Simulation summary

PBEsol predicts that rhombohedral Al$_2$RaH$_6$ (#160) (remark: without LO-TO splitting) has a maximum zone-center phonon frequency (no LO-TO splitting) of 1699 cm-1.

PBEsol gives TlMnF6 (R-3) (on the lattice of TlCoF6) (remark: without LO-TO splitting) a maximum zone-center phonon frequency (no LO-TO splitting) of 561 cm-1.

r2SCAN predicts that MAX-phase Nb$_2$GeC (remark: without LO-TO splitting) has a maximum zone-center phonon frequency (no LO-TO splitting) of 601 cm-1.

r2SCAN gives trigonal Cs$_3$F$_2$I (#164) (remark: without LO-TO splitting) a maximum zone-center phonon frequency (no LO-TO splitting) of 189 cm-1.